Computed values

| Crystal | Case | Theory | Remark | Base-10 logarithm of the forward reaction rate constant (s⁻¹) from the adsorbed complex at 300 °C | Base-10 logarithm of the forward reaction rate constant (s⁻¹) from the adsorbed complex at 400 °C |
|---|---|---|---|---|---|
| non-crystalline SiO2 bearing 4.1 surface OH groups per nm² | reaction O-H* + WF6 → O-WF5* + HF (first ligand exchange), 1.45 nm² cell | transition-state theory on r²SCAN+rVV10 | this method missed its lab check on barriers; one patch of a glass that a learned potential made; the products lie above the transition state | 7.0 | 7.7 |